Calculated properties

At the TASK on r²SCAN geometries level, InGaZnO4 (R3m) with W on 6.25% of the In sites (7.7×10²⁰ cm⁻³) (crystal with Ga and Zn in separate layers, periodic array of neutral dopants, at the undoped r2SCAN lattice, site symmetry 3m, no spin-orbit coupling) (remark: not checked against measurements; dopant states pin the Fermi level, so the carrier count is an estimate) shows a spin magnetic moment per dopant atom of 2.82 μB, a magnetisation projected onto the W atom of 2.22 μB and a contribution of W's neighbours to the magnetic moment of -0.12 μB.
At the HSE06//r²SCAN+rVV10 level, the reaction HCl(g) → HCl(surface, split or whole) on initially bare bixbyite Y2O3(111), after adsorbing 0.5 HCl per nm² (1.94 nm² cell) (remark: not checked against measurements) shows an average reaction energy from zero to this coverage of -3.23 eV.
According to r²SCAN molecular dynamics, the recoil ejection of F from the surface of Cl-terminated Si(111) (initially one Cl per surface Si) with 5.2 Cl atoms per nm² replaced by F (F atom 0.45 Å below the topmost atom, with 1 F-Si bond to the surface, 6.719 eV recoil along the outward surface normal, 1.15 nm² cell, 0 K, single trajectory) has a strongest attractive force pulling the fluorine atom back towards the surface of 4.30 eV/Å, a height of the F atom above its initial position when the force peaks of 0.45 angstrom, an angle between the flight direction and the surface normal as the F comes clear of 1 °, an E<sub>∥</sub> of F as it clears the surface of 0.00 eV, a slab kinetic energy as the F atom clears the surface of 0.26 eV and a maximum substrate atom displacement at the moment of F escape of 0.56 angstrom.
According to r²SCAN+rVV10, the reaction Hf(MeCp)2Me(OMe) → Hf(MeCp)2(OMe)* + Me* (Hf(MeCp)2Me(OMe) = methoxo(methyl)bis(methylcyclopentadienyl)hafnium) at a full inhibitor layer of bis(dimethylamino)dimethylsilane (bound by SiMe2(NMe2)2 → SiC6H17N2* + ½ H2; 1.9 per nm²) on clean Ru(0001) surface (lateral cell area: 1.57 nm²) (remark: not checked against measurements; an unconfirmed saddle; the inhibitors move aside, over an unknown barrier) has a transition-state energy referenced to the reactants at infinite separation of 0.90 eV, an activation barrier relative to the adsorbed state of 1.72 eV and a change in transition-state energy due to the inhibitor (inhibited − uninhibited, most favorable site on each) of 2.61 eV.
At the hybrid DFT (HSE06) level, O-vacancy-assisted migration of O-site C in HfO<sub>2</sub> (Pca2<sub>1</sub>) (path: the lowest for long-range travel along one line, charge -2) (remark: a rival form or path lies close; not checked against measurements) shows a ΔP<sub>min</sub>, lowest principal value of the transition-state elastic dipole tensor less the orientational average of the ground-state one (P > 0 for expansion) of -9.3 eV, an intermediate principal value of the saddle-point elastic dipole tensor relative to the orientation-averaged ground state (positive = expansive) of 6.1 eV and a max. principal value of the migration dipole tensor, transition state minus orientational average of the ground state (> 0 for expansion) of 15.5 eV.
At the PBE0-D3(BJ)//ωB97X-D3(BJ) level, the gas-phase dissociative electron attachment e⁻ + InMe2(OSiMe3) → InMe(OSiMe3) + CH3⁻ (remark: not checked against measurements) shows a minimum energy thermochemically required for the reaction at 0 K of 2.61 eV.
According to ωB97M-V/SMD//B3LYP-D4, the first transition state in the aqueous cleavage of the B-O bond of [B(OH)2F-OSiH3]⁻ (a cluster model of borosilicate glass) by water (helped by H3PO4) (3 further explicit waters, etchant at 1 mol/L, dissociative path; at this point: B-O breaks) has a bond order (Wiberg) of the B–O linkage to the departing fragment of 0.28, a charge of the central B in Knizia's intrinsic atomic orbital scheme of 0.98 e and an IAO charge q(O) of the leaving atom of -0.83 e.
According to RPBE//rev-vdW-DF2, CH<sub>2</sub>NH<sub>2</sub>(ads) → CH<sub>2</sub>(ads) + NH<sub>2</sub>(ads) on mixed-terminated (Ni/Si) NiSi(111) has a forward barrier E<sub>a</sub>,fwd, referenced to the adsorbed reactant of 1.12 eV.
At the harmonic transition-state theory on RPBE//rev-vdW-DF2 level, OH* → H* + O* on Co(0001) shows a log10 of the rate constant of the forward reaction in s⁻¹ at 200 °C of 3.9, a log10 of the rate constant of the forward reaction in s⁻¹ at 300 °C of 5.5, a log10 of the rate constant of the forward reaction in s⁻¹ at 400 °C of 6.6 and a log10 of the reverse reaction rate per site in s⁻¹ at unit coverages and 300 °C of 2.9.
According to harmonic transition-state theory on RPBE//rev-vdW-DF2, the reaction Cu(dmap)2* → Cu(dmap)* + dmap* on Al-terminated θ-CuAl2(001) precovered with 3.8 CH3 per nm² (1.83 nm² cell, dmap: 1-dimethylamino-2-propoxide) (remark: the surface itself rearranges; the layer rearranges into a higher form than its reference, and a lower one may exist; the saddle has no imaginary mode on a rigid slab; the search may have missed a lower arrangement of the layer; may be too fast, as any rise to the separated fragments isn't counted) has a log10 of the rate constant of the forward reaction in s⁻¹ at 200 °C of 12.2, a log10 of the rate constant of the forward reaction in s⁻¹ at 300 °C of 12.2 and a log10 of the rate constant of the forward reaction in s⁻¹ at 400 °C of 12.3.
According to PBEsol ΔSCF on r²SCAN+rVV10 geometries, an O atom (bonded to H and C, and to 2 Mo of the surface) of intact adsorbed EtOH on bare Mo(110) (coverage 0.89 per nm²) (remark: not checked against measurements) has a core-level O 1s binding-energy shift (relative to O bonded to H and C in gaseous EtOH, after adding the adsorbate-free surface's work function) of -0.27 eV.
According to r²SCAN on r²SCAN+rVV10 geometries, a free-standing Hf<sub>0.5</sub>Zr<sub>0.5</sub>O<sub>2</sub> slab (parent phase: polar orthorhombic Pca21, orientation: (111), cation layers: 2) (c as the polar axis, Hf and Zr alternating plane by plane, 4 O removed from each face of the 45 Å² slab cell with 2 F added for each one) (remark: not checked against measurements; it may have no barrier to the lower form; only metastable) has a ΔE<sub>vac</sub> (P+ surface minus P− surface) of -0.43 eV.
At the r²SCAN on r²SCAN+rVV10 geometries level, a C atom (in a molecule with no bond to the surface; bonded to 2 H and 2 C; one of 2 alike) of intact adsorbed BuSH on hydroxylated α-cristobalite SiO<sub>2</sub>(101) (single silanols, 4.9 OH/nm²) (adsorbed at an areal density of 0.61/nm²) shows a ground-state q<sub>Bader</sub>(C) of 0.01 e, a Bader charge on C in the core-hole state, including the charge of the hole of -1.08 e, an extra electrons in the adsorbate's Bader volumes with the core hole relative to the ground state (overestimate of charge transfer) of 0.05 and an initial-state C 1s CLS range over like atoms (max − min) of 0.19 eV.
At the r²SCAN molecular dynamics level, one impact of a neutral 25 eV Ar atom on rearranged form of amorphous Si3N4 with NH2 and NH (incident along the normal, aimed at a point 0.1 Å from the middle of the widest gap between the top atoms, on a line that passes 1.87 Å from H 2.1 Å below the top and 0.54 Å from N 3.1 Å below the top, slab at 0 K, depths below the host's highest atom, negative above it) (remark: the total energy wasn't well conserved; one trajectory, not a mean; a learned potential made the glass) shows a kinetic energy of the substrate at t = 338.8 fs of 4.95 eV.
According to PBE0-D3(BJ)/SMD//B3LYP-D4, the aqueous cleavage of the Si-Si bond of Si(SiH3)(OH)2-SiH3 (a cluster model of silicon) by water (helped by H3PO4) (3 further explicit waters, etchant at 1 mol/L, an alternative to the lowest path found, associative path) (remark: this method missed its lab check) has a Gibbs free energy barrier at 25 °C (largest rise from the reactants or any preceding minimum) of 90.0 kJ mol⁻¹.
According to r²SCAN+rVV10//rev-vdW-DF2, the reaction AlHCl2* → AlCl2* + H* on Al-terminated γ-TiAl(110) (remark: the same calculation in rev-vdW-DF2 missed its lab check; the slab's lower magnetic state isn't used) has a forward barrier E<sub>a</sub>,fwd, referenced to the adsorbed reactant of 0.15 eV and a transition-state level on the energy profile, with the gas-phase reactant as zero of -2.02 eV.